- SnGeSi4O12 in C222: HSEsol (remark: doubtful: it includes the strain energy of another functional's geometry) alloy formation enthalpy from the C222 parent compounds GeSi2O6 and SnSi2O6 4.394 meV per atom